DFT results

| Formula | Symmetry | Functional | Result |
|---|---|---|---|
| cadmium monouranate (CdUO$_4$) | R$\bar{3}$m | r2SCAN meta-GGA | n(O 2p) per atom summed over filled states 4.7; barycentre of the filled part of the O 2p band referenced to the valence band edge E$_v$ -2.08 eV |
| WMo$_2$Te$_2$Se$_4$ | P3m1 | r²SCAN+rVV10 | calculated VBM–CBM gap 0.60 eV |